Simulation summary

Q: What does rev-vdW-DF2 give for one iridium atom incorporated on the cobalt sublattice of CoSi at 0.9 Å below the Co/Si-terminated (100) face (remark: this method missed its lab check on pure metals; the clean slab may be magnetic)?
A: The E_sub (Ir from Ir(s), Co to FM Co(s)) is -0.20 eV.

Q: What does PBEsol on r2SCAN geometries give for B_Ta substitutional defect in amorphous Ta4N (mean over sites) (remark: not checked against measurements; a learned potential made the glass)?
A: The substitution energy relative to bulk B and bulk Ta is 0.92 eV.